At the r²SCAN level, LaPt3Si (No. 99) shows a dissimilarity of the filled platinum d states to those of copper of 0.84 eV.

At the r²SCAN level, Na4Hg3Ge (R-3m) shows a net spin moment of 0.00 μB per atom.